First-principles data

Calculations on the O_N–V_B center in zinc-blende boron nitride (charge +1, spin 3/2, about C3v symmetry, nucleus: B with 4 N at 1.53 to 1.57 Å, 1.53 Å from the atom with the most spin, mean of 3 alike) with DD-PBE0 on HSE06 geometries (remark: a state with opposed spins is lower; not HSE06's ground state) yield an isotropic ¹¹B hyperfine coupling a of -7.40 MHz, an axial ¹¹B hyperfine coupling b (A∥ = a + 2b) of 1.11 MHz, a quadrupole coupling eQVzz/h of ¹¹B of 0.33 MHz and a net spin on the atom (in its Voronoi cell) of -0.004 electrons.